DFT results

DFT-LDA run on CGeSi2 (P3m1, #156), (11-20) facet, 6.8 Å film finished: ionization potential = 4.79 eV
rSCAN run on Ge4S7Se3Sn, nanosheet (remark: doubtful) finished: ionization potential = 6.23 eV
DFT-LDA run on Al3As3Ga2P2 (Cm, #8) (remark: doubtful: it includes the strain energy of another functional's geometry) finished: formation energy per atom = -0.45 eV/atom
MACE-MPA-0+D3(BJ) (machine-learned potential) run on HfS5SeZr2 (P3m1, #156), Bi on the Se site (BiSe), 1 in 4 finished: substitution energy E_sub = 1.74 eV
PBE+D3(BJ) run on MoS4Ta (Pmmn, #59), nanosheet, 1 layer finished: formation energy per atom = -0.97 eV/atom
r2SCAN meta-GGA run on KHg2 (Imma), (100) surface, 5.1 Å film finished: mean distance to the closest neighbouring atom = 3.229 Å, vertical distance between the film's topmost and bottommost nuclei = 2.700 Å, minimum interatomic distance = 3.062 Å
DFT-LDA run on HfNZr (Pmn21, #31), (100) facet, 6.6 Å film finished: density of states within about 0.2 eV of the Fermi energy = 0.881 states/eV per atom
DFT (PBE) run on BrClLi6O2 (P4/mmm, #123), neutral missing Li atom (VLi) (2-fold site), 30-atom cell, from the pure elements finished: energy of formation = 3.65 eV
r2SCAN+D3(BJ)-ATM run on CaF3Rb (Pm-3m, #221), neutral missing Rb atom (VRb), 40-atom cell finished: net spin magnetic moment per cell = 1 Bohr magnetons
r2SCAN meta-GGA run on GeSn (P63mc, #186), (10-10) facet, 11.2 Å film, hydrogen-capped finished: ionization potential = 4.51 eV
PET-OMat-S (machine-learned potential) run on NRuW (P4/nmm, #129), (100) facet, 7.0 Å film finished: γ_surf = 2.94 J m-2
PBE+D3 run on Bi3SbTe6, neutral antisite Bi on the Te sublattice (BiTe) (site 2 of 6) in a sheet, 20-atom cell (remark: doubtful: the moment doesn't fit the electron count, so bands are partly filled on this k-mesh) finished: net spin magnetic moment per cell = 0.752 Bohr magnetons, maximum local spin moment = 0.196 Bohr magnetons
PBE+D3 run on CuAu-type GaInP2, neutral missing P atom (VP), 32-atom cell (remark: doubtful: the moment doesn't fit the electron count, so bands are partly filled on this k-mesh) finished: theoretical max. energy gap near EF = 0.816 eV, theoretical HOMO-LUMO gap = 0.000 eV [experimental value: GaInP2 (phase not stated): band gap 1.83 eV (p-type layer in tandem cell)]
DFT-LDA run on BiSbSeTe2 (R3m, #160), nanosheet, 3 layers (remark: doubtful) finished: ionization potential = 5.02 eV
HSE06 hybrid DFT run on CdHg3Te6Zn2 (P3m1, #156), neutral missing Hg atom (VHg) (site 1 of 3), 36-atom cell (remark: doubtful: the moment doesn't fit the electron count, so bands are partly filled on this k-mesh) finished: net spin magnetic moment per cell = 0.997 Bohr magnetons, maximum local spin moment = 0.085 Bohr magnetons
r2SCAN+D3(BJ) run on O4SnZr (I41/a, #88) finished: atomic volume = 11.4 Å³/atom